First-principles data

| Formula | Symmetry | System | Theory | Metastable (-1/-2) double acceptor level above the valence band [eV] | Metastable (-1/-2) double acceptor level below the conduction band [eV] |
|---|---|---|---|---|---|
| α-Al2O3 | R-3c | Si on Al's site next to Zr on Al's site | HSE06 hybrid DFT | 7.34 | 0.76 |